* Pt4Se7Te [Cm, #8]: optB88-vdW (remark: doubtful: it includes the strain energy of another functional's geometry) formation energy per atom -0.31 eV/atom
* InGa5P3As3 [Pm, #6]: MS2 (remark: doubtful: it includes the strain energy of another functional's geometry) formation energy per atom -0.34 eV/atom
* HInO2 [Pmn21, #31]: PBE+D3 (remark: doubtful: it includes the strain energy of another functional's geometry) formation energy per atom -1.42 eV/atom
* Ga4AlP4N [Cm, #8]: PBEsol formation energy per atom -0.38 eV/atom